crystal & system & method & remark & lower limit of log10 of the uptake-rate ratio W(110)/Si3N4 at 550 °C & upper limit of log10 of the uptake rate on W(110) over that on Si3N4 at 550 °C \\
\hline
uncovered W(110) vs. NH2/NH-terminated amorphous Si3N4 (4.3 and 4.3 per nm² respectively) & initial uptake of MoF6 after the inhibitor aniline (100 Pa; a layer with a one-molecule gap in each cell wherever it stays), p_precursor = 10 Pa & transition-state theory on optB88-vdW//r2SCAN+rVV10 (no better than guessing on published processes) & r2SCAN+rVV10 missed its lab check on sticking probabilities; first steps on ideal surfaces, not a film's selectivity; one patch of a glass that a learned potential made; the limits are for a further step that takes 1 s or no time; the slab has a lower form; this approach missed its lab check on selectivity; uptake on W(110) is rough & 1.4 & 2.4 \\